Computed values

Q: What does MACE-MPA-0 (machine-learned potential) give for Ag2CuAuPd2Sn2 (space group Pm) (2 + 2 superlattice)?
A: The cell volume per atom is 18 Å³/atom.

Q: What does DFT-PBE give for Co2Ni2Si3Ge (space group Pm) (superlattice, 1/1 stacking)?
A: The volumetric mass density is 6.593 g/cm^3, the ⟨dNN⟩ is 2.293 Å, the lattice parameter a is 5.276 Å, the length of lattice vector b is 3.198 Å, the unit cell dimension c is 5.853 Å and the β (conventional cell) is 90.08 degrees.

Task: estimate the DFT-PBE result for strontium titanium oxide (SrTiO3) (space group P4mm) (remark: doubtful).
Answer: orientationally averaged effective hole mass (harmonic average) 1.211 m0

Task: estimate the DFT (LDA) result for SiGeN2O (space group Cm) (superlattice, 2/2 stacking).
Answer: volumetric mass density 3.820 g/cm^3, ⟨dNN⟩ 1.719 Å, lattice parameter a 5.594 Å, length of lattice vector b 9.053 Å, unit cell dimension c 9.938 Å and β (conventional cell) 90.09 degrees